DFT results

compound, symmetry, system, theory, remark, ΔEf [eV]
HfTiGe2O8, Cm, "neutral Ge vacancy (site 1 of 2), 36-atom cell, from the pure elements", OFR2, doubtful: it includes the strain energy of another functional's geometry, 10.6